compound  space group  method  remark  result
AlInI₆O₁₈  P3  DFT-PBE  -  density ρ 4.727 g/cm^3; mean nearest-neighbour (NN) spacing 1.849 Å; lattice parameter a 9.371 Å; cell parameter along the c axis 5.503 Å; average distance from Al to its 6 nearest neighbors 1.927 Å; average distance from In to its 6 nearest neighbors 2.185 Å
InAlGa2Sb4  Pmm2  DFT-PBE  -  density ρ 5.040 g/cm^3; mean nearest-neighbour (NN) spacing 2.716 Å; lattice parameter a 4.471 Å; unit cell dimension b 8.959 Å; cell parameter along the c axis 6.320 Å; average distance from Ga to its 4 nearest neighbors 2.710 Å
YAu₄In  F-43m  DFT (LDA)  -  density ρ 14.15 g/cm^3; average distance from Au to its 6 nearest neighbors 2.740 Å
CaMgCr₄O₈  F-43m  DFT-PBEsol  not the ground state  density ρ 4.334 g/cm^3; mean nearest-neighbour (NN) spacing 1.997 Å; lattice parameter a 8.497 Å; average distance from Mg to its 4 nearest neighbors 2.019 Å; average distance from Ca to its 4 nearest neighbors 2.129 Å
YScNb2O8  P2  DFT (r2SCAN)  -  density ρ 5.149 g/cm^3; mean nearest-neighbour (NN) spacing 1.954 Å; lattice parameter a 5.006 Å; unit cell dimension b 5.588 Å; cell parameter along the c axis 5.172 Å; β angle of the conventional unit cell 93.74 degrees
K₂H₄O₂BrCl₅  P1  DFT-PBEsol  -  density ρ 1.798 g/cm^3; mean nearest-neighbour (NN) spacing 1.758 Å; lattice parameter a 4.267 Å; unit cell dimension b 8.600 Å; cell parameter along the c axis 9.381 Å; average distance from Br to its 2 nearest neighbors 2.396 Å
TiWTa2Ge4Si4  C222  DFT (r2SCAN)  -  density ρ 9.174 g/cm^3; mean nearest-neighbour (NN) spacing 2.550 Å; lattice parameter a 8.646 Å; unit cell dimension b 8.654 Å; cell parameter along the c axis 4.822 Å; average distance from Ti to its 14 nearest neighbors 2.888 Å
Na₂TaNbO₆  R3  DFT-PBE  -  density ρ 5.625 g/cm^3; mean nearest-neighbour (NN) spacing 2.028 Å; lattice parameter a 5.548 Å; cell parameter along the c axis 13.82 Å; average distance from Na to its 6 nearest neighbors 2.528 Å